First-principles data

formula	symmetry	functional	remark	result
orthorhombic Bi2BaO6	Fddd, no. 70	r²SCAN	-	distance to the next valence band 0.05 eV
cubic SnCuRuNb	F-43m, no. 216	r²SCAN	-	mean electron mass 0.43 m_e
monoclinic SnIn3Sr2	Cm, no. 8	r²SCAN	-	elastic constant (C11) 74.0 GPa; elastic constant (C12) 25.7 GPa; elastic constant (C13) 17.5 GPa; elastic constant (C22) 65.7 GPa; elastic constant (C23) 34.7 GPa; elastic constant (C33) 57.9 GPa
tetragonal In2Pd3Sc	P4/mmm, no. 123	r²SCAN	-	quadrupole coupling size (In) 70.3 MHz; highest NQR line (In) 11.7 MHz
Pd3Zn4	Immm	r²SCAN	-	energy of formation -0.5 eV/atom
tetragonal Pt2BiLiO4	P4/nmm, no. 129	r2SCAN shifted to the HSE06 gap	-	refractive index at long wavelengths 2.93; electronic permittivity 8.57; refractive index at 589 nm 3.50; birefringence at long wavelengths 0.140; birefringence at 589 nm 0.437; onset of direct absorption at 1 per μm 2.06 eV
orthorhombic ordered Ge0.5Si0.5	Pmma, no. 51	r²SCAN	-	distance to the next valence band 0.03 eV
hexagonal Ni3Mg2Ge	P63/mmc, no. 194	r²SCAN	metallic, and in good metals electrons carry most of the heat	bulk over shear modulus 1.77; longitudinal sound speed 6.13 km/s; transverse sound speed 3.48 km/s; mean sound speed 3.87 km/s; Debye temperature 485 K; minimum lattice thermal conductivity 1.3 W/(m K)
low-temperature clinopyroxene CrLiSi2O6	-	r2SCAN+U	-	field gradient Vzz (Li) -0.117 ×10²¹ V/m²; field gradient's asymmetry (Li) 0.46; quadrupole coupling size (Li) 0.113 MHz; highest NQR line (Li) 0.059 MHz; field gradient Vzz (Cr) 1.04 ×10²¹ V/m²; field gradient's asymmetry (Cr) 0.20
orthorhombic Cu3RhSc4	Pmmm, no. 47	r²SCAN	-	wavelength (dip in reflectance) 450 nm; reflectance (dip in reflectance) 31 %
Y3Mg2Ir2PdZn	Amm2	r²SCAN	-	states at the Fermi level per eV per atom of its element (Y 4d) 0.93; states at the Fermi level per eV per atom of its element (Ir 5d) 0.42; states at the Fermi level per eV per atom of its element (Pd 4d) 0.12; states at the Fermi level per eV per atom of its element (Zn 3d) 0.010
tetragonal Mn4CrV5	P4/mmm, no. 123	r²SCAN	-	mean Bader basin volume (V) 11.4 Å³; mean Bader basin volume (Cr) 13.9 Å³; mean Bader basin volume (Mn) 14.7 Å³
Ba2InCrTe5	Cmc21	r2SCAN+rVV10	-	hole mass (along c) 0.30 m_e; hole mass (along a) 0.41 m_e; hole mass (along b) 43 m_e
trigonal Ac2SiCl2	P-3m1, no. 164	r2SCAN+rVV10	-	bulk modulus 51 GPa
monoclinic Mn2Cr3V	Cm, no. 8	r²SCAN	-	states at the Fermi level per eV per atom of its element (V 3d) 0.38; states at the Fermi level per eV per atom of its element (Cr 3d) 0.66; states at the Fermi level per eV per atom of its element (Mn 3d) 0.80
C15H15NO5	P-1	r2SCAN+rVV10	-	mean Bader basin volume (C) 9.0 Å³; mean Bader basin volume (H) 6.1 Å³; mean Bader basin volume (O) 16.6 Å³; mean Bader basin volume (N) 10.6 Å³
hexagonal AuAgLa2Si2	P-6m2, no. 187	r²SCAN	-	mean interband ε2 from 800 to 2500 nm 25
orthorhombic Cr2SeSBr2	Pmm2, no. 25	HSE06	-	calculated band gap 1.4 eV
monoclinic Ga2CuCaBa2F14	C2/c, no. 15	r2SCAN+U	-	site moments (Cu) 0.81 μB
rhombohedral HfFr2Te3O12	R-3m, no. 166	r²SCAN	-	field gradient Vzz (Fr) -3.32 ×10²¹ V/m²; field gradient's asymmetry (Fr) 0.00; field gradient Vzz (Hf) -15.5 ×10²¹ V/m²; field gradient's asymmetry (Hf) 0.00; quadrupole coupling size (Hf) 1263 MHz; highest NQR line (Hf) 271 MHz
Rb2K3InBr6	C2/m	r2SCAN+rVV10	-	mean electron mass 0.80 m_e
rhombohedral Ca2SbS	R-3m, no. 166	r2SCAN+rVV10	-	nearest neighbours (Ca–S) 2.84 Å; nearest neighbours (Ca–Sb) 3.19 Å
monoclinic Au2Ba3Si4	C2/m, no. 12	r²SCAN	-	elastic constant (C11) 95.5 GPa; elastic constant (C12) 41.9 GPa; elastic constant (C13) 37.1 GPa; elastic constant (C22) 95.0 GPa; elastic constant (C23) 46.1 GPa; elastic constant (C33) 102 GPa
monoclinic C9H15NO7	P21, no. 4	r2SCAN+rVV10	-	mean Bader charge (C) 0.27 e; mean Bader charge (H) 0.34 e; mean Bader charge (O) -0.91 e; mean Bader charge (N) -1.15 e